Nb5CrMn4 (P4/mmm) (-4.5% biaxial strain in the (001) plane) was studied in HSE (remark: doubtful: a missing or small moment may come from starting with too little spin, or none), where its maximum spin magnetic moment on a single atom equals 0.004 μ_B.
Ni2CoTaO6 (R3) was studied in r²SCAN, where its maximum spin magnetic moment on a single atom equals 2.880 μ_B.
Within SOGGA, Li2NiO2 (P-3m1) (spins up-up-down) is found to have a maximum spin magnetic moment on a single atom of 1.505 μ_B and an energy measured from the state obtained with initially parallel spins of 31.10 meV per Ni atom.
fluorite-type AmO2 (+2.25% biaxial strain in the (001) plane, other dimensions held) was studied in PBEsol+SOC, where its maximum spin magnetic moment on a single atom equals 4.885 μ_B and its magnitude of the largest atomic orbital magnetic moment equals 1.675 μ_B.